Zr3SnO8 in Immm, no. 71 | HSE06 hybrid DFT (remark: doubtful: it includes the strain energy of another functional's geometry) | energy of mixing from SnO2 and ZrO2 in the P42/mnm structure: 18.58 meV/atom
ZrSn3O8 in Immm, no. 71 | DFT-LDA | energy of mixing from SnO2 and ZrO2 in the P42/mnm structure: 23.77 meV/atom